Computed values

Crystal & Functional & Remark & Thermodynamic threshold energy at 0 K [eV] \\
\hline
gas-phase negative ion formation via e⁻ + TaO(OH)$_{2}$ → Ta(OH)$_{2}$⁻ + O & ωB97M-V//ωB97X-D3(BJ) & not checked against measurements & 7.27 \\
gas-phase dissociative ionization e⁻ + MoCpBr → MoBr⁺ + Cp + 2 e⁻ & ωB97M-V//ωB97X-D3(BJ) & not checked against measurements; unsure, as CCSD(T) disagrees & 11.73 \\